DFT results

Crystal & Space group & System & expt. & Method & Remark & Result \\
\hline
Ag2 As1 Cu1 O4 & No. 1 & Cl-on-O substitution (ClO) (site 3 of 4), 1 in every 16 substituted & - & r2SCAN+rVV10 & - & net spin magnetic moment per cell 1 μB; largest local spin magnetic moment μ$_{spin}$ 0.619 μB \\
Ir1 Rb1 Te2(11$\bar{2}$0) & No. 166 & film thickness 6.2 Å & - & PBEsol & - & vacuum work function 3.29 eV \\
Pd2 S1 Se1 Te2 & No. 156 & 2D sheet, N = 3 layers & - & LDA & - & density of states N(E) averaged over approximately E$_{F}$ ± 0.2 eV 0.398 states/eV per atom \\
Ba2 O8 Sn3 & No. 12 & - & - & MACE-MPA-0 (machine-learned potential) & - & bulk modulus 92 GPa \\
A-Gd$_{2}$O$_{3}$(11$\bar{2}$0) & - & film thickness 5.6 Å & - & r2SCAN & - & largest local spin magnetic moment μ$_{spin}$ 6.751 μB \\
Cu4 Rh1 Ti1 & No. 216 & Sc-on-Ti substitution (ScTi), 1 in every 4 substituted & - & N12 & - & density of states N(E) averaged over approximately E$_{F}$ ± 0.4 eV 0.659 states/eV per atom \\
Cd5 S1 Se4(100) & No. 82 & film thickness 14.3 Å & - & HSE06 & - & electron affinity 4.73 eV \\
antiperovskite Ca$_{3}$SnO & - & - & - & HSE06 & - & formation energy from the elements -1.69 eV/atom \\
Pt1 S2 Se2 Sn1 & - & neutral Se vacancy (VSe) (next to 1 Pt and 2 Sn) in a sheet, calculated in a cell of 36 atoms & - & r2SCAN & doubtful & electron affinity 4.62 eV \\
Co1 Pd2(100) & No. 12 & film thickness 9.7 Å & - & HSE06 & - & calculated bandgap 0.00 eV \\
Hf1 O2(100) & No. 31 & film thickness 3.4 Å & Hf1 O2 (phase not stated): electron affinity = 2.7 eV & HSE12s & - & electron affinity 2.65 eV \\
Cd1 O4 Se1(100) & No. 31 & film thickness 13.1 Å & - & LAK & - & electron affinity 5.44 eV \\